HSE06-D3(BJ)//r2SCAN+rVV10 with a ωB97M-V cluster correction gives the etch step (*O)2SiF2 + CHF3(g) → (*O)SiF3 + *OCHF2 (CHF3 breaking the Si-O back bond; once the site has reacted with 1 HF) on amorphous SiO2 surface bearing 4.1 OH per square nanometer (Si site with initial bond lengths Si-F 1.57, 1.58 Å and Si-O 1.60, 1.61 Å, breaking the 1.61 Å bond, 1.45 nm² cell) (remark: not checked against measurements; one patch of a glass that a learned potential made; one site of one small amorphous model; the surface is metastable, as it has a lower form) a reactant adsorption energy (negative if bound) of -0.34 eV and a ΔE_rxn from isolated reactants to product of -0.32 eV.